| compound | case | method | remark | energy relative to the stoichiometric interface (N<sub>2</sub> reference at 0 K, uncorrected) [eV per N added] |
|---|---|---|---|---|
| a shorted capacitor of wurtzite Al0.67Sc0.33N (0001) between W(110) electrodes | 8 cation planes thick, ordered alloy with zigzag chains of the rarer cation, bcc W strained to fit the film, abrupt single-domain model, with 1 N added for each outermost cation at its top interface, polarized away from the top interface | r²SCAN+rVV10 | not checked against measurements; an electrode reconstructed; includes any change in the interface's reconstruction | -0.59 |
| (0001)-oriented wurtzite-type AlN between Ru(0001) electrodes at zero bias | 8 cation planes thick, hcp Ru strained to fit the film, abrupt single-domain model, with 1 N added for each outermost cation at its top interface, polarized toward the top interface | PBEsol on r²SCAN+rVV10 geometries | not checked against measurements; includes any change in the interface's reconstruction | -0.94 |
| polar Pca2_1 ZrO<sub>2</sub>(111) slab between the (0001) faces of two ruthenium electrodes shorted together | 6 cation planes thick, hcp Ru strained to fit the film, abrupt single-domain model, polarization counted from cubic fluorite, with 1/2 N added for each outermost cation at its top interface, polarized away from the top interface | PBEsol on r²SCAN+rVV10 geometries | not checked against measurements; includes any change in the interface's reconstruction | -0.49 |